Calculated properties

DFT (PBEsol) predicts that RhScZn₄ (F4̄3m) (uniaxial strain ε = +2.4% along [001]) (remark: doubtful) has a mean electronic relative permittivity of 29.89 and a long-wavelength refractive index (mean over directions) of 5.467.
r2SCAN meta-GGA predicts that Cl₂I₂MgRb₂ (I4/mmm) has a mean electronic relative permittivity of 2.653, a long-wavelength refractive index (mean over directions) of 1.629 and a birefringence (extraordinary less ordinary index) of -0.102.
DFT (PBEsol) predicts that F₃Li₃O₃W (R3) has a mean electronic relative permittivity of 2.905, a long-wavelength refractive index (mean over directions) of 1.704 and a birefringence (extraordinary less ordinary index) of -0.120.
DFT-LDA predicts that SeZn (uniaxial strain ε = +1.5% along [001]) (remark: doubtful) has a mean electronic relative permittivity of 7.508 and a long-wavelength refractive index (mean over directions) of 2.740. Measurements on unstrained SeZn (F-43m) find an electronic permittivity of 5.75 (286 K) and a refractive index of 2.44 (at 2300 nm).
r2SCAN meta-GGA predicts that BaSrGa4O8 (P-31m) has a mean electronic relative permittivity of 3.262, a long-wavelength refractive index (mean over directions) of 1.806 and a birefringence (extraordinary less ordinary index) of -0.060.
PBEsol+D3(BJ) predicts that BrCaO₆Tl (P312) (remark: doubtful) has a mean electronic relative permittivity of 4.449 and a long-wavelength refractive index (mean over directions) of 2.109.
r²SCAN+D4 predicts that Cl₂INa (C2/c) has a mean electronic relative permittivity of 3.392 and a long-wavelength refractive index (mean over directions) of 1.842.
GAM gives LaTlO3 (P63/mmc) a mean electronic relative permittivity of 5.248, a long-wavelength refractive index (mean over directions) of 2.291 and a birefringence (extraordinary less ordinary index) of -0.007.
r²SCAN+D4 predicts that BaGa2O4 (Fd-3m) has a mean electronic relative permittivity of 4.149, a long-wavelength refractive index (mean over directions) of 2.037 and a birefringence (extraordinary less ordinary index) of 0.000.
r2SCAN meta-GGA gives Ag₄O₄PbSr (C2) a mean electronic relative permittivity of 6.104 and a long-wavelength refractive index (mean over directions) of 2.471.
r2SCAN meta-GGA gives SSe₅Zn₆ (P31m) a mean electronic relative permittivity of 6.154, a long-wavelength refractive index (mean over directions) of 2.481 and a birefringence (extraordinary less ordinary index) of 0.025.
r²SCAN+D3(BJ) predicts that CdCs₂O₄Zr (I4̄) has a mean electronic relative permittivity of 3.314, a long-wavelength refractive index (mean over directions) of 1.821 and a birefringence (extraordinary less ordinary index) of -0.048.